Simulation summary

Within r2SCAN+U, CaNiP₂O₇ (space group No. 14) is found to have a shear modulus of 45 GPa and a Young's modulus of 113 GPa. Within r2SCAN+D4, ordered W₀.₇₅Mo₀.₂₅S₂ (space group No. 187) is found to have a shear modulus of 40 GPa and a Young's modulus of 98 GPa. Mg₁₈GeSe₆S₁₃ (space group No. 1) was studied in r2SCAN+rVV10, where its shear modulus equals 53 GPa and its Young's modulus equals 130 GPa. LiCuAl (space group No. 156) was studied in DFT (r2SCAN), where its shear modulus equals 58 GPa. Within r2SCAN+rVV10, KYCd₂S₄ (space group No. 160) is found to have a shear modulus of 20 GPa and a Young's modulus of 54 GPa. Within DFT (r2SCAN), MgBeSe₂ (space group No. 122) is found to have a shear modulus of 30 GPa and a Young's modulus of 78 GPa. K2MgTiO4 (space group Pca21) was studied in r2SCAN+rVV10, where its shear modulus equals 26 GPa and its Young's modulus equals 68 GPa. Ba2Y8Fe13 (space group P-3m1) was studied in DFT (r2SCAN), where its shear modulus equals 17 GPa and its Young's modulus equals 44 GPa. Within DFT (r2SCAN), TmAgSe₂ (space group No. 19) is found to have a shear modulus of 25 GPa and a Young's modulus of 67 GPa. GdCuO₃ (space group No. 167) was studied in r2SCAN+U+rVV10, where its shear modulus equals 85 GPa and its Young's modulus equals 221 GPa. Within r2SCAN+rVV10, Ba₄Sr₈Ca₄LaAsS₁₆ (space group No. 87) is found to have a shear modulus of 34 GPa and a Young's modulus of 84 GPa. Within DFT (r2SCAN), gallium nitride (space group No. 136) is found to have a shear modulus of 94 GPa and a Young's modulus of 241 GPa. When GaN (P63mc) is measured, the shear modulus is 118 GPa and the Young's modulus is 295 GPa (nanoindentation). Lu₈Hf₆O₂₃ (space group No. 1) was studied in DFT (r2SCAN), where its shear modulus equals 79 GPa and its Young's modulus equals 205 GPa. HfTaB₄ (space group No. 191) was studied in DFT (r2SCAN), where its shear modulus equals 236 GPa and its Young's modulus equals 554 GPa. AgTa₃O₈ (space group No. 72) was studied in DFT (r2SCAN), where its shear modulus equals 88 GPa and its Young's modulus equals 234 GPa. chalcopyrite cadmium germanium arsenide was studied in DFT (r2SCAN), where its shear modulus equals 31 GPa and its Young's modulus equals 80 GPa. When it is measured, the shear modulus is 28 GPa and the Young's modulus is 74 GPa.